Calculated properties

Q: What does rev-vdW-DF2//r2SCAN+rVV10 give for an inhibitor layer of aniline (bound by aniline → C6H6N* + H*) on bare amorphous Al2O3 surface (1.11 nm² cell) (remark: r2SCAN+rVV10 missed its lab check on layers' densities and losses; one patch of a glass that a learned potential made)?
A: The reaction energy per added molecule (from 0 to 0.9 per nm²) is -1.81 eV, the reaction energy per added molecule (from 0.9 to 1.8 per nm²) is -1.20 eV, the reaction energy per added molecule (from 1.8 to 2.7 per nm²) is -1.20 eV and the reaction energy per added molecule (from 2.7 to 3.6 per nm²) is -0.64 eV.

Task: estimate the ωB97M-V//r2SCAN+rVV10 result for an inhibitor layer of 3-hexyne (bound by hexyne + H* → C6H11*) on a-SiO2 with a surface OH coverage of 4.1 per nm² (1.45 nm² cell) (remark: r2SCAN+rVV10 missed its lab check on layers' densities and losses; one patch of a glass that a learned potential made; the slab has a lower form; this layer may not form).
Answer: reaction energy per added molecule (from 0 to 0.7 per nm²) -1.64 eV, reaction energy per added molecule (from 0.7 to 1.4 per nm²) -1.46 eV, reaction energy per added molecule (from 1.4 to 2.1 per nm²) -1.53 eV, reaction energy per added molecule (from 2.1 to 2.8 per nm²) -1.42 eV, reaction energy per added molecule (from 2.8 to 3.4 per nm²) -1.24 eV and reaction energy per added molecule (from 3.4 to 4.1 per nm²) -0.50 eV

Task: estimate the rev-vdW-DF2//r2SCAN+rVV10 result for an inhibitor layer of butylsilane (bound by SiH3(nBu) → SiC4H10* + H2) on bare ruthenium(0001) (1.57 nm² cell) (remark: r2SCAN+rVV10 missed its lab check on layers' densities and losses; some protons have moved).
Answer: reaction energy per added molecule (from 5.1 to 5.7 per nm²) -1.16 eV and reaction energy per added molecule (from 5.7 to 6.3 per nm²) -1.51 eV

Q: What does rev-vdW-DF2//r2SCAN+rVV10 give for an inhibitor layer of CF3C2H4SH (bound by CF3C2H4SH → C3H4SF3* + ½ H2) on bare molybdenum(110) (1.54 nm² cell) (remark: r2SCAN+rVV10 missed its lab check on layers' densities and losses; its electronic state is in doubt)?
A: The reaction energy per added molecule (from 0 to 0.7 per nm²) is -2.61 eV, the reaction energy per added molecule (from 0.7 to 1.3 per nm²) is -2.71 eV, the reaction energy per added molecule (from 1.3 to 2 per nm²) is -2.66 eV, the reaction energy per added molecule (from 2 to 2.6 per nm²) is -2.65 eV, the reaction energy per added molecule (from 2.6 to 3.3 per nm²) is -2.62 eV and the reaction energy per added molecule (from 3.3 to 3.9 per nm²) is -2.64 eV.

Task: estimate the RPBE//r2SCAN+rVV10 result for an inhibitor layer of 1,2-ethanedithiol (bound by ethanedithiol → C2H5S2* + ½ H2) on bare copper(111) (1.48 nm² cell) (remark: r2SCAN+rVV10 missed its lab check on layers' densities and losses).
Answer: reaction energy per added molecule (from 0 to 0.7 per nm²) -0.29 eV, reaction energy per added molecule (from 0.7 to 1.3 per nm²) -0.17 eV, reaction energy per added molecule (from 1.3 to 2 per nm²) -0.09 eV, reaction energy per added molecule (from 2 to 2.7 per nm²) 0.07 eV, reaction energy per added molecule (from 2.7 to 3.4 per nm²) 0.61 eV and reaction energy per added molecule (from 3.4 to 4 per nm²) 0.46 eV

Q: What does rev-vdW-DF2//r2SCAN+rVV10 give for an inhibitor layer of (diethylamino)trimethylsilane (bound by SiMe3(NEt2) → SiC7H18N* + ½ H2) on bare W(110) (1.48 nm² cell) (remark: r2SCAN+rVV10 missed its lab check on layers' densities and losses; its electronic state is in doubt)?
A: The reaction energy per added molecule (from 2 to 2.7 per nm²) is 0.36 eV.

Task: estimate the r2SCAN+rVV10 result for an inhibitor layer of butanethiol (bound by BuSH + OH* → C4H9S* + H2O) on (0001)-oriented hexagonal La2O3 with a hydroxyl-terminated surface carrying 10.0 OH sites per nm² (1.20 nm² cell) (remark: this method missed its lab check on layers' densities and losses; the slab has a lower form).
Answer: reaction energy per added molecule (from 0 to 0.8 per nm²) -0.49 eV, reaction energy per added molecule (from 0.8 to 1.7 per nm²) -0.28 eV, reaction energy per added molecule (from 1.7 to 2.5 per nm²) -0.17 eV, reaction energy per added molecule (from 2.5 to 3.3 per nm²) -0.17 eV, reaction energy per added molecule (from 3.3 to 4.2 per nm²) 0.04 eV and reaction energy per added molecule (from 4.2 to 5 per nm²) 0.09 eV

Q: What does r2SCAN+rVV10 on rev-vdW-DF2 geometries give for an ordered monolayer of the thiol C2H6S (R-SH → RS* + ½ H2, R = ethyl) on bare TiN(100) (remark: not checked against measurements; a small difference, which magnifies errors)?
A: The reaction energy per added molecule (on going from 3.20 to 3.74 per nm², negative if favourable) is -1.3 eV and the reaction energy per added molecule (on going from 3.74 to 4.48 per nm², negative if favourable) is -1.4 eV.

Q: What does rev-vdW-DF2 give for an ordered monolayer of the phosphonic acid C12H11O3P (R-PO(OH)2 → RPO3H* + H*, R = biphenyl-4-yl, H* on a surface anion) on clean (001) surface of monoclinic HfO2 (remark: not checked against measurements; a small difference, which magnifies errors; at one density or more, includes a rearrangement of the surface; at one density or more, protons moved, so the layer isn't quite the equation's product)?
A: The reaction energy per added molecule (on going from 2.53 to 3.79 per nm², negative if favourable) is -3.6 eV.

Q: What does HSE06-D3(BJ)//r2SCAN+rVV10 give for an inhibitor layer of butanethiol (bound by BuSH + OH* → C4H9S* + H2O) on hydroxylated wurtzite ZnO(0001), with 5.6 bridging OH per nm² (1.44 nm² cell) (remark: r2SCAN+rVV10 missed its lab check on layers' densities and losses)?
A: The reaction energy per added molecule (from 0 to 0.7 per nm²) is -0.96 eV, the reaction energy per added molecule (from 0.7 to 1.4 per nm²) is -0.98 eV, the reaction energy per added molecule (from 1.4 to 2.1 per nm²) is -1.12 eV, the reaction energy per added molecule (from 2.1 to 2.8 per nm²) is -1.09 eV, the reaction energy per added molecule (from 2.8 to 3.5 per nm²) is -0.77 eV and the reaction energy per added molecule (from 3.5 to 4.2 per nm²) is -1.30 eV.

Q: What does optB88-vdW on rev-vdW-DF2 geometries give for an ordered monolayer of the sulfonic acid C18H38O3S (R-SO3H → RSO3* + H*, R = octadecyl, H* on a surface anion) on clean (-111) surface of monoclinic ZrO2 (remark: not checked against measurements; a small difference, which magnifies errors)?
A: The reaction energy per added molecule (on going from 2.25 to 4.51 per nm², negative if favourable) is -3.6 eV.

Task: estimate the r2SCAN+rVV10 on rev-vdW-DF2 geometries result for an ordered monolayer of the phosphonic acid C12H27O3P (R-PO(OH)2 → RPO3H* + ½ H2, R = dodecyl) on (0001) face of bare cobalt (remark: not checked against measurements; a small difference, which magnifies errors).
Answer: reaction energy per added molecule (on going from 3.17 to 3.81 per nm², negative if favourable) -3.4 eV and reaction energy per added molecule (on going from 3.81 to 4.76 per nm², negative if favourable) -2.3 eV

Q: What does rev-vdW-DF2 give for an ordered monolayer of the silanetriol C12H28O3Si (O-H* + R-Si(OH)3 → O-Si(OH)2R* + H2O, R = dodecyl) on β-Si3N4(0001) terminated with 6.0 OH nm⁻² and 6.0 NH nm⁻² (remark: not checked against measurements; the silanes aren't cross-linked; a small difference, which magnifies errors)?
A: The reaction energy per added molecule (on going from 2.00 to 4.00 per nm², negative if favourable) is -0.8 eV.

Task: estimate the optB88-vdW on rev-vdW-DF2 geometries result for an ordered monolayer of the thiol C11H24OS (R-SH → RS* + H*, R = 11-hydroxyundecyl, H* on a surface anion) on bare anatase TiO2(101) slab (remark: not checked against measurements; a small difference, which magnifies errors; at one density or more, protons moved, so the layer isn't quite the equation's product).
Answer: reaction energy per added molecule (on going from 2.58 to 3.45 per nm², negative if favourable) -1.8 eV and reaction energy per added molecule (on going from 3.45 to 5.17 per nm², negative if favourable) -2.4 eV

Task: estimate the BEEF-vdW on rev-vdW-DF2 geometries result for an ordered monolayer of the alcohol C8H18O (R-OH → RO* + H*, R = octyl, H* on a surface anion) on bare monoclinic WO3(001) (remark: not checked against measurements; a small difference, which magnifies errors; at one density or more, protons moved, so the layer isn't quite the equation's product).
Answer: reaction energy per added molecule (on going from 1.84 to 3.69 per nm², negative if favourable) -1.3 eV